Simulation summary

Zr3Pt3GeSi2 (Imm2) was studied in optB88-vdW (remark: doubtful: it includes the strain energy of another functional's geometry), where its heat of formation equals -0.99 eV/atom.

In the lab, Al2S3 (P61) shows a formation enthalpy of -172.9 kcal/mol (298 K, combustion microbomb calorimetry). Within r2SCAN+D3(BJ)-ATM, aluminum sulfide (Al₂S₃) (Cc, No. 9) (remark: doubtful: it includes the strain energy of another functional's geometry) is found to have a heat of formation of -1.31 eV/atom.

AlCuPtNb (F4̄3m, No. 216) was studied in MACE-MPA-0 (machine-learned potential), where its heat of formation equals -0.46 eV/atom.

NiCd₅O₆ (C2/m, No. 12) was studied in DFT-PBEsol, where its heat of formation equals -0.95 eV/atom.

CaSrBa₂C₄O₁₂ (Pm, No. 6) was studied in DFT-HSE06 (remark: doubtful: it includes the strain energy of another functional's geometry), where its heat of formation equals -2.38 eV/atom.

In2Ga2N3As (Pm) was studied in DFT-HSE06, where its heat of formation equals 0.00 eV/atom.

Al₂InBP₄ (R3m, No. 160) was studied in vdW-DF3-opt2 (remark: doubtful: it includes the strain energy of another functional's geometry), where its heat of formation equals -0.23 eV/atom.

SrPbF4 (R-3m) was studied in DFT-PBEsol, where its heat of formation equals -3.16 eV/atom.

AlPS₂TeSe (P1, No. 1) (1:1 superlattice) was studied in DFT-PBEsol, where its heat of formation equals -0.37 eV/atom.

Within DFT-r2SCAN, ScZr4 (I4/m) is found to have a heat of formation of 0.04 eV/atom.

Sc2Cd (Cmcm) was studied in r2SCAN+SOC, where its heat of formation equals -0.24 eV/atom.

HgCuAuSiS₄ (I4̄, No. 82) was studied in DFT-HSE06, where its heat of formation equals -0.39 eV/atom.

Ag₂V₃ (I4/mmm, No. 139) was studied in DFT (LDA) (remark: doubtful: it includes the strain energy of another functional's geometry), where its heat of formation equals 0.15 eV/atom.

AlZnY₂ (Amm2, No. 38) was studied in PET-MAD-S 1.6 (machine-learned potential), where its heat of formation equals -0.42 eV/atom.

NiRuCaSi₂ (I4̄m2, No. 119) was studied in MACE-MPA-0 (machine-learned potential), where its heat of formation equals -0.70 eV/atom.

Within DFT-r2SCAN, ZnAg₂GeTe₄ (I4̄, No. 82) is found to have a heat of formation of -0.22 eV/atom.

Within DFT-HSE06, GaAl4PAs4 (Imm2) is found to have a heat of formation of -0.61 eV/atom.

Within PET-OMat-S (machine-learned potential), La2CuAl (Pmm2) is found to have a heat of formation of -0.24 eV/atom.

Within rVV10, Mn4S3Te (Cm) (remark: not the ground state; doubtful: it includes the strain energy of another functional's geometry) is found to have a heat of formation of -0.36 eV/atom.

Ga₂Al₃P₂Bi₃ (R3m, No. 160) was studied in DFT-PBEsol, where its heat of formation equals -0.05 eV/atom.

SnSbO2I (I4mm) was studied in DFT (LDA) (remark: doubtful: it includes the strain energy of another functional's geometry), where its heat of formation equals -1.35 eV/atom.

Within DFT-r2SCAN, PdYLiSi (F4̄3m, No. 216) is found to have a heat of formation of -0.74 eV/atom.

Within PBEsol+D3(BJ), AuSr₂O₂Br (R3̄m, No. 166) (remark: doubtful: it includes the strain energy of another functional's geometry) is found to have a heat of formation of -2.14 eV/atom.

SrPtAs (P-6m2) was studied in OFR2 (remark: doubtful: it includes the strain energy of another functional's geometry), where its heat of formation equals -1.07 eV/atom.

PdTiHf (P4/nmm, No. 129) was studied in vdW-DF-cx (remark: doubtful: it includes the strain energy of another functional's geometry), where its heat of formation equals -0.48 eV/atom.

Within r2SCAN+D3(BJ), Ga₂Ag₂Mg₂Se₃S₃ (P1, No. 1) is found to have a heat of formation of -0.90 eV/atom.

Within DFT-HSE06, ZnTa₄GeC₂ (P6̄m2, No. 187) (remark: doubtful: it includes the strain energy of another functional's geometry) is found to have a heat of formation of -0.53 eV/atom.

Within SevenNet-0 (machine-learned potential), AlGaInN₃ (Cm, No. 8) is found to have a heat of formation of -0.60 eV/atom.

Within vdW-DF2, SnY₃Sb₄ (Pm3̄m, No. 221) is found to have a heat of formation of -0.79 eV/atom.

ZrHfN₂ (P6₃/mmc, No. 194) was studied in RPA@r2SCAN, where its heat of formation equals -1.87 eV/atom.

Mg₂Ge₂PBi₃ (C2, No. 5) was studied in MS2 (remark: doubtful: it includes the strain energy of another functional's geometry), where its heat of formation equals 0.00 eV/atom.

Within DFT-PBEsol, Y₂MgSiO₆ (I4/m, No. 87) is found to have a heat of formation of -3.22 eV/atom.